| crystal | space group | functional | remark | ΔEf [eV per atom] |
|---|---|---|---|---|
| cubic Fe₅Al₈ | No. 217 | rMS-RPBEl | doubtful: it includes the strain energy of another functional's geometry | -0.25 |
| tetragonal YbScBi₄O₈I₂ | No. 139 | r2SCAN | - | -1.93 |
| Al2InGaTeSeS2 | Pm | r2SCAN | - | -0.67 |
| Sr4As3PF4 | Cm | r2SCAN | - | -2.57 |
| HfZr2TiS4O4 | C2 | r2SCAN | - | -2.44 |
| monoclinic HgZn₄SeS₃Te | No. 6 | PET-OMat-S+D3(BJ) (machine-learned potential) | - | -0.57 |
| tetragonal Rh₃BSn | No. 127 | PBEsol | - | -0.45 |
| tetragonal WFe₂Al | No. 123 | MS-B86bl | doubtful: it includes the strain energy of another functional's geometry | -0.13 |
| Pt5In | C2/m | r2SCAN | - | -0.26 |
| AgCuAl2Te4 | I-42m | rSCAN | doubtful: it includes the strain energy of another functional's geometry | -0.42 |
| monoclinic Hf₂PtS₂TeSe₃ | No. 8 | r2SCAN+D3(BJ) | - | -1.11 |
| beta-silyl rubidium | - | PBEsol | - | -0.16 |
| orthorhombic LaPS | No. 62 | PBEsol+D3 | doubtful: it includes the strain energy of another functional's geometry | -1.78 |
| monoclinic Y₅TeSe₅ | No. 12 | LDA | doubtful: it includes the strain energy of another functional's geometry | -1.81 |
| Hf2TaAu | P4/mmm | PBEsol | - | -0.26 |
| rhombohedral BaMgS₂O₈ | No. 148 | rMS-RPBEl | doubtful: it includes the strain energy of another functional's geometry | -1.97 |